Simulation summary

| Compound | Case | Functional | Remark | Result |
|---|---|---|---|---|
| a-InGaZnO₄ | In atom (bonded to 6 O; 3.08 Å from the defect) at interstitial H (charge -1; as a hydroxyl; nearest metals Ga at 2.3 Å, Ga at 2.5 Å, Zn at 2.8 Å, In at 2.9 Å and In at 3.0 Å) | r2SCAN | such values missed their lab check, which had only other elements; a learned potential made the glass; it may ionize in a larger cell; metals trap two of the electrons, and in HSE06 such forms are almost never as stable as charge +1; includes a lasting rearrangement of the glass | quadrupole coupling C_Q of ¹¹⁵In -202 MHz; field-gradient asymmetry η 0.89 |
| amorphous In-Ga-Zn oxide (In:Ga:Zn = 10:1:1) | In atom (bonded to 5 O at 2.10 to 2.18 Å) (the 2nd highest in coupling of 3 such), defect-free, quenched sample 2 | HSE06 on r2SCAN geometries | such values missed their lab check, which had only other elements; a learned potential made the glass | quadrupole coupling C_Q of ¹¹⁵In 183 MHz |
| amorphous In-Ga-Zn oxide (In:Ga:Zn = 3:1:1) | In atom (bonded to 5 O; 3.37 Å from the defect) at an O vacancy holding one H (charge -1; as H on metal; the missing O was bonded to 2 In and 1 Zn; nearest metals Ga at 1.1 Å, Zn at 1.8 Å, Zn at 2.0 Å, In at 3.3 Å and Zn at 3.4 Å) | r2SCAN | such values missed their lab check, which had only other elements; a learned potential made the glass; it may ionize in a larger cell; metals trap two of the electrons, and in HSE06 such forms are almost never as stable as charge +1 | quadrupole coupling C_Q of ¹¹⁵In 222 MHz; field-gradient asymmetry η 0.72 |
| amorphous oxide with a metal composition of In:Ga:Zn = 2:1:3 | In atom (bonded to 6 O; to 5 O without the defect; 3.81 Å from the defect) at an O vacancy holding two H (charge 0; as two H on metals; the missing O was bonded to 1 In and 2 Zn; nearest metals Zn at 2.2 Å, In at 2.2 Å, Zn at 2.4 Å, In at 2.9 Å and Zn at 3.2 Å) | r2SCAN | such values missed their lab check, which had only other elements; a learned potential made the glass; the sign means little, as η is near 1 | quadrupole coupling C_Q of ¹¹⁵In 161 MHz; field-gradient asymmetry η 0.91 |
| amorphous In-Ga-Zn oxide (In:Ga:Zn = 4:2:3) | In atom (bonded to 5 O; 3.83 Å from the defect) at interstitial H (charge +1; as a hydroxyl; nearest metals Zn at 2.5 Å, In at 2.6 Å, In at 2.9 Å, In at 3.1 Å and Ga at 3.2 Å) | HSE06 on r2SCAN geometries | such values missed their lab check, which had only other elements; a learned potential made the glass | quadrupole coupling C_Q of ¹¹⁵In 268 MHz |
| amorphous In-Ga-Zn oxide (In:Ga:Zn = 2:1:2) | In atom (bonded to 6 O; 2.77 Å from the defect) at interstitial H (charge +1; as a hydroxyl; nearest metals In at 2.6 Å, Zn at 2.7 Å, In at 2.7 Å, In at 2.7 Å and In at 2.8 Å) | HSE06 on r2SCAN geometries | such values missed their lab check, which had only other elements; a learned potential made the glass | quadrupole coupling C_Q of ¹¹⁵In 199 MHz |
| amorphous indium gallium oxide with an atomic In:Ga ratio of 2:1 | In atom (bonded to 6 O; 3.23 Å from the defect) at interstitial H (charge -1; as H on metal; nearest metals In at 1.9 Å, In at 1.9 Å, Ga at 2.5 Å, Ga at 2.6 Å and In at 3.2 Å) | r2SCAN | such values missed their lab check, which had only other elements; a learned potential made the glass; usually not the lowest form at this charge; includes a lasting rearrangement of the glass | quadrupole coupling C_Q of ¹¹⁵In -159 MHz; field-gradient asymmetry η 0.25 |
| amorphous In-Ga-Zn oxide (In:Ga:Zn = 2:3:1) | In atom (bonded to 5 O and 1 H; to 6 O without the defect; 2.19 Å from the defect) at an O vacancy holding one H (charge +1; as H on metal; the missing O was bonded to 1 In and 2 Ga; nearest metals Ga at 1.8 Å, In at 2.2 Å, Ga at 2.9 Å, Ga at 3.4 Å and Ga at 3.6 Å) | r2SCAN | such values missed their lab check, which had only other elements; a learned potential made the glass; includes a lasting rearrangement of the glass; the sign means little, as η is near 1 | quadrupole coupling C_Q of ¹¹⁵In -155 MHz; field-gradient asymmetry η 0.91 |
| amorphous indium zinc oxide with an atomic In:Zn ratio of 1:3 | In atom (bonded to 6 O; 3.59 Å from the defect) at an O vacancy holding two H (charge +2; as one H on metal and a hydroxyl; the missing O was bonded to 1 In and 3 Zn; nearest metals Zn at 2.0 Å, Zn at 2.3 Å, Zn at 2.4 Å, In at 2.4 Å and Zn at 3.2 Å) | r2SCAN | such values missed their lab check, which had only other elements; a learned potential made the glass; the sign means little, as η is near 1 | quadrupole coupling C_Q of ¹¹⁵In -108 MHz; field-gradient asymmetry η 0.95 |
| amorphous indium gallium oxide with an atomic In:Ga ratio of 3:1 | In atom (bonded to 5 O; 3.76 Å from the defect) at an O vacancy holding one H (charge -1; as H on metal; the missing O was bonded to 3 In and 1 Ga; nearest metals In at 2.0 Å, Ga at 2.1 Å, In at 2.5 Å, In at 3.3 Å and In at 3.6 Å) | LAK on r2SCAN geometries | such values missed their lab check, which had only other elements; a learned potential made the glass; it may ionize in a larger cell; metals trap two of the electrons, and in HSE06 such forms are almost never as stable as charge +1; includes a lasting rearrangement of the glass | quadrupole coupling C_Q of ¹¹⁵In 282 MHz |
| amorphous oxide with a metal composition of In:Ga:Zn = 2:1:1 | In atom (bonded to 5 O at 2.03 to 2.38 Å), defect-free, quenched sample 1 | HSE06 on r2SCAN geometries | such values missed their lab check, which had only other elements; a learned potential made the glass | quadrupole coupling C_Q of ¹¹⁵In -247 MHz |
| a-In₂O₃ | In atom (with a share of the trapped electrons; neighbours O at 2.12, 2.17, 2.23 and 2.30 Å; nearest metal In at 3.02 Å; 2.59 Å from the defect) at interstitial H (charge -1; as a hydroxyl; nearest metals In at 2.6 Å, In at 2.7 Å, In at 2.7 Å, In at 2.8 Å and In at 2.9 Å) | HSE06 on r2SCAN geometries | such values missed their lab check, which had only other elements; a learned potential made the glass; it may ionize in a larger cell; metals trap two of the electrons, and in HSE06 such forms are almost never as stable as charge +1 | quadrupole coupling C_Q of ¹¹⁵In -215 MHz; field-gradient asymmetry η 0.61 |